First-principles data

When Ru_i diffusion in tetragonal ZrSiO4 [I4_1/amd] (path: the lowest for long-range travel, charge +1) is calculated with r2SCAN (remark: a change of spin could lower the barrier; a rival form or path lies close; the supercell may bias an open shell's anisotropy; not checked against measurements), the Em(ΔV/V0 = -1.5%, hydrostatic strain) is 1.380 eV, the Em(ΔV/V0 = +1.5%, hydrostatic strain) is 1.279 eV, the migration barrier Em (ε_biaxial = -2%, (001) plane) is 1.520 eV, the migration barrier Em (ε_biaxial = +2%, (001) plane) is 1.104 eV, the Em under [100] uniaxial stress at -1% strain (most favourable orientation) is 1.412 eV and the Em under [100] uniaxial stress at +1% strain (most favourable orientation) is 1.311 eV. When gaseous Sc(OEt)3 (name: triethoxoscandium) is calculated with binary-encounter-Bethe (BEB) theory on G0W0 levels//ωB97X-D3(BJ) (remark: not checked against measurements), the Maxwellian EII rate coefficient at kT_e = 2 eV is 6.2e-16 m³/s, the Maxwellian EII rate coefficient at kT_e = 3 eV is 5.2e-15 m³/s, the Maxwellian EII rate coefficient at kT_e = 5 eV is 3.4e-14 m³/s and the Maxwellian EII rate coefficient at kT_e = 10 eV is 1.8e-13 m³/s. We ran DD-PBE0 on HSE06 geometries on the Zn_Sn defect in rutile SnO2 [P4_2/mnm] (charge 0, spin 1, about C2v symmetry, nucleus: Sn with 6 O at 2.05 to 2.08 Å, 4.8 Å from the atom with the most spin, mean of 4 alike) (remark: a lower, rearranged state exists; the isotropic part lacks core polarization) and found that its isotropic component of the tin-119 hyperfine tensor is 6.23 MHz and its anisotropic ¹¹⁹Sn hyperfine coupling constant b (A∥ = a + 2b) is -0.42 MHz. We ran rev-vdW-DF2//r2SCAN+rVV10 on the reaction H2O → OH* + H* (dissociative adsorption) on bare Si(100), with buckled dimers (p(2×2)) (1.18 nm² cell) (remark: r2SCAN+rVV10 missed its lab check on barriers; the path was followed in a higher electronic state) and found that its Ea (from the adsorbed state) is 0.26 eV, its relative energy of the TS (separated reactants = 0) is -0.55 eV and its barrier ΔE‡ to the back reaction is 1.59 eV. When a C atom (in C12H33HfN4, which has no bond to the surface; bonded to 3 H and N; C-N 1.46 Å) of reacted Hf(NEtMe)4 (turned into C12H33HfN4 (with H from the slab, with no bond to the surface)) on 1 ML H(fcc)/Ru(0001) (coverage = 0.63/nm2) is calculated with r2SCAN ΔSCF on r2SCAN+rVV10 geometries (remark: not checked against measurements; other products may be lower), the initial-state part of the C 1s shift (relative to C bonded to 3 H and N in gaseous Hf(NEtMe)4, a mean over 4 such atoms, after adding the adsorbate-free surface's work function) is 1.34 eV. We ran r2SCAN ΔSCF on r2SCAN+rVV10 geometries on a C atom (in C4H10N; bonded to 3 H and C; C-C 1.52 Å) of reacted Hf(NEt2)4 (split into C12H30HfN3 (on O) and C4H10N (on Mo)) on Mo(110)-(2×1)-O (θ = 1/2, 3-fold hollow sites) (coverage = 0.55/nm2) (remark: not checked against measurements; other products may be lower) and found that its core-level C 1s binding-energy shift (relative to C bonded to 3 H and C in gaseous Hf(NEt2)4, after adding the adsorbate-free surface's work function) is -0.31 eV, its initial-state part of the C 1s shift (relative to C bonded to 3 H and C in gaseous Hf(NEt2)4, after adding the adsorbate-free surface's work function) is 1.25 eV and its final-state (screening) part of the C 1s shift (relative to C bonded to 3 H and C in gaseous Hf(NEt2)4, after adding the adsorbate-free surface's work function) is -1.56 eV. When an N atom (in H3N2; bonded to H and N, and to 3 Ti of the surface) of the adsorbed product of the step N2H4 → NHNH2* + H* (N2H4 dissociates at a bond to H) on clean Ti(0001) (coverage = 0.84/nm2) is calculated with PBEsol ΔSCF on r2SCAN+rVV10 geometries (remark: not checked against measurements; the product may have lower forms), the N 1s binding energy shift with respect to N bound to 2 H and another N in gaseous N2H4 (adsorbate-free surface's work function added) is -2.21 eV. We ran PBEsol on Pca2₁ Hf0.5Zr0.5O2:C (3.12% anion-site substitution, 3.12% of O sites vacant for charge compensation) (cell and ions relaxed to zero stress, single Hf16Zr16C2O60 SQS cell, single-domain state, 1 along the long axis, 3 along P measured from the fluorite phase) (remark: not checked against measurements) and found that its elastic stiffness constant C44 is 72 GPa, its elastic stiffness constant C55 is 74 GPa and its elastic stiffness constant C66 is 104 GPa.